Simulation summary

At the HISS level, C on O's site with added H near the interface of amorphous Al2O3 on amorphous InGaZn4O7 (0.3 Å into the amorphous Al2O3 from interface 1) (remark: one site in one model; a metastable level in HSE06; the passivant doesn't stay bonded at the defect; includes a wider rearrangement of the stack; an unsure charge correction; the same calculation in HSE06 missed its lab check) shows an E(+6/+5) − E_V, with E_V of amorphous InGaZn4O7 of 2.20 eV. According to TASK, near-interfacial O_i defect in an a-HfO2/a-InGaZn4O7 stack (site in a-HfO2 at 0.1 Å from interface no. 2, bound to 1 O in the +2 state and to 2 Hf plus 1 In in the -2 state) (remark: one site in one model; a metastable level in HSE06; the glass itself may hold the carrier; the defect moves or rebonds away from this site; not converged with the cell's size; the same calculation in HSE06 missed its lab check) has an E(+1/-2) − E_V, with E_V of amorphous InGaZn4O7 of 0.78 eV.